Calculated properties

AgAlSe₂ (silver aluminum selenide) (space group No. 115) by r²SCAN => ordinary index of refraction no (E ⊥ c) 2.439, refractive index for light polarized along the c axis 2.549 [expt.: AgAlSe2 (chalcopyrite, I-42d): refractive index 2.47]